amorphous In-Ga oxide (In:Ga = 3:1), Ga atom (bonded to 4 O; 3.50 Å from the defect) at interstitial H (charge -1; as a hydroxyl; nearest metals Ga at 2.3 Å, In at 2.6 Å, In at 2.8 Å, Ga at 3.0 Å and In at 3.3 Å)
functional: LAK on r2SCAN geometries
remark: such values missed their lab check; a learned potential made the glass; the structure isn't a minimum in HSE06; it may ionize in a larger cell; metals trap two of the electrons, and in HSE06 such forms are almost never as stable as charge +1; includes a lasting rearrangement of the glass
⁷¹Ga C_Q: -11.4 MHz

monoclinic hafnium oxide [#14], La-for-Hf substitution neighboring the Cu interstitial, q = 0
functional: DFT (r2SCAN)
remark: such values missed their lab check
initial-state O 1s core-level binding energy shift relative to the pristine crystal for an atom 5.7 Å from the defect center: -0.21 eV

corundum (alumina), Pd-for-Al substitution, charge 0, spin 1/2, about C1 symmetry, nucleus: O with 4 Al at 1.83 to 2.01 Å, 4.24 Å from the atom with the most spin
functional: r2SCAN on HSE06 geometries
remark: in a test radical the isotropic part was over 25% off the all-electron value
isotropic hyperfine interaction with the oxygen-17 nucleus: -5.60 MHz
¹⁷O dipolar hyperfine coupling T (A∥ = a_iso + 2T): -1.44 MHz

gaseous NbI4, name: niobium tetraiodide
functional: binary-encounter-Bethe (BEB) theory on G0W0 levels//ωB97X-D3(BJ)
remark: not checked against measurements
total EI cross section (50 eV): 27.4 Å²
total EI cross section (70 eV): 26.9 Å²
total EI cross section (100 eV): 24.5 Å²
total EI cross section (200 eV): 17.8 Å²
total EI cross section (500 eV): 9.77 Å²
total EI cross section (1000 eV): 5.76 Å²